{"formula": "TiNbMo4Ru2 (11-20) surface", "sg": "R-3m, rhombohedral", "case": "6.6 Å thick film", "xc": "HISS", "electronic DOS in a window of about ±0.2 eV centered on the Fermi energy [states/eV per atom]": 0.705}
{"formula": "Ba2Ir2BGe2 (010) surface", "sg": "C2/m, monoclinic", "case": "10.7 Å thick film", "xc": "r²SCAN", "electronic DOS in a window of about ±0.2 eV centered on the Fermi energy [states/eV per atom]": 0.419}
{"formula": "Ta7Ir6 (10-11) surface", "sg": "R-3m, rhombohedral", "case": "8.9 Å thick film", "xc": "HSE", "electronic DOS in a window of about ±0.2 eV centered on the Fermi energy [states/eV per atom]": 0.696}
{"formula": "CoPt5", "case": "(110) film, about 8 Å thick ({100} on the underlying cubic axes), with Ir for the outermost Co", "xc": "DFT-LDA", "electronic DOS in a window of about ±0.2 eV centered on the Fermi energy [states/eV per atom]": 1.482, "spin polarisation in the vicinity of the Fermi level [%]": -2.38, "largest single-site spin moment (m_max) [μB]": 1.843}
{"formula": "InAl5 (110) surface", "sg": "P4/mmm, tetragonal", "case": "6.3 Å thick film", "xc": "DFT-LDA", "remark": "doubtful", "electronic DOS in a window of about ±0.2 eV centered on the Fermi energy [states/eV per atom]": 0.445}
{"formula": "Ag4SbSe4 (110) surface", "sg": "C2/m, monoclinic", "case": "11.0 Å thick film", "xc": "GGA-PBEsol", "electronic DOS in a window of about ±0.2 eV centered on the Fermi energy [states/eV per atom]": 0.314}
{"formula": "RuFeSi (100) surface", "sg": "Cmcm, orthorhombic", "case": "3.8 Å thick film", "xc": "HSE", "remark": "doubtful", "electronic DOS in a window of about ±0.2 eV centered on the Fermi energy [states/eV per atom]": 0.417}
{"formula": "Y3CTe (110) surface", "sg": "Cmcm, orthorhombic", "case": "14.6 Å thick film", "xc": "r2SCAN+SOC", "electronic DOS in a window of about ±0.2 eV centered on the Fermi energy [states/eV per atom]": 0.718}
{"formula": "Nb2Ni", "sg": "I4/mcm, tetragonal", "xc": "vdW-DF3-opt1", "electronic DOS in a window of about ±0.2 eV centered on the Fermi energy [states/eV per atom]": 1.211}
{"formula": "Pd2AuBi (110) surface", "sg": "Fm-3m, cubic", "case": "7.0 Å thick film", "xc": "HSE", "electronic DOS in a window of about ±0.2 eV centered on the Fermi energy [states/eV per atom]": 0.315}
{"formula": "Y2Hf2Ir3 (10-11) surface", "sg": "R-3m, rhombohedral", "case": "3.9 Å thick film", "xc": "GGA-PBEsol", "electronic DOS in a window of about ±0.2 eV centered on the Fermi energy [states/eV per atom]": 0.920}
{"formula": "WMo2O6", "sg": "P42/mnm", "case": "(001) surface, 12.1 Å film", "xc": "HSE", "electronic DOS in a window of about ±0.2 eV centered on the Fermi energy [states/eV per atom]": 0.261}
{"formula": "NbSn2S6", "sg": "P-31m, trigonal", "case": "2D sheet, 1L", "xc": "r²SCAN", "electronic DOS in a window of about ±0.2 eV centered on the Fermi energy [states/eV per atom]": 0.226}
{"formula": "Ni3Sn2Sb (100) surface", "sg": "Cmcm, orthorhombic", "case": "17.7 Å thick film", "xc": "HSE", "electronic DOS in a window of about ±0.2 eV centered on the Fermi energy [states/eV per atom]": 0.391}
{"formula": "Ti6In2O", "sg": "P-3m1", "case": "(10-10) surface, 5.1 Å film", "xc": "r²SCAN", "electronic DOS in a window of about ±0.2 eV centered on the Fermi energy [states/eV per atom]": 1.436}
{"formula": "PdCu4Zn5", "sg": "P4/mmm", "case": "(110) surface, 6.3 Å film", "xc": "HSE", "electronic DOS in a window of about ±0.2 eV centered on the Fermi energy [states/eV per atom]": 0.268}
{"formula": "Ba3Ag4Sn2", "sg": "C2/m", "xc": "HSE", "electronic DOS in a window of about ±0.2 eV centered on the Fermi energy [states/eV per atom]": 0.413}
{"formula": "Nb2TiVO8", "sg": "Imm2", "case": "(010) surface, 10.0 Å film", "xc": "HSE", "remark": "doubtful: a label or description may not fit the structure that was computed", "electronic DOS in a window of about ±0.2 eV centered on the Fermi energy [states/eV per atom]": 0.121, "spin polarisation in the vicinity of the Fermi level [%]": 96.09, "largest single-site spin moment (m_max) [μB]": 2.070}
{"formula": "Pt2Te (0001) surface", "sg": "P63/mmc, hexagonal", "case": "17.4 Å thick film", "xc": "mBEEF", "electronic DOS in a window of about ±0.2 eV centered on the Fermi energy [states/eV per atom]": 0.375}
{"formula": "Ag8Al (001) surface", "sg": "I4/mmm, tetragonal", "case": "6.1 Å thick film", "xc": "SG4", "remark": "doubtful: the k-mesh, or the interpolation on it, may be too coarse", "electronic DOS in a window of about ±0.2 eV centered on the Fermi energy [states/eV per atom]": 0.288}
{"formula": "La2Pt3PdSn2 (11-20) surface", "sg": "P3m1, trigonal", "case": "6.9 Å thick film", "xc": "GGA-PBEsol", "electronic DOS in a window of about ±0.2 eV centered on the Fermi energy [states/eV per atom]": 0.621}
{"formula": "Sr2P", "sg": "R-3m", "case": "(11-20) surface, 6.7 Å film", "xc": "r²SCAN", "electronic DOS in a window of about ±0.2 eV centered on the Fermi energy [states/eV per atom]": 0.573}
{"formula": "AgZn4", "sg": "C2/m, monoclinic", "xc": "HLE17", "electronic DOS in a window of about ±0.2 eV centered on the Fermi energy [states/eV per atom]": 0.288}
{"formula": "Pd2Au3Sn2 (001) surface", "sg": "C2/m, monoclinic", "case": "7.7 Å thick film", "xc": "GGA-PBEsol", "electronic DOS in a window of about ±0.2 eV centered on the Fermi energy [states/eV per atom]": 0.426}